According to r2SCAN, trigonal Mg₂CdO₃ in #164 has a volumetric mass density of 5.486 g cm⁻³, a nearest-neighbor distance averaged over all atoms of 2.156 angstrom, an a of 3.078 angstrom, a unit cell dimension c of 7.711 angstrom and a ⟨d⟩ from the Cd site to its 6 NNs of 2.333 angstrom.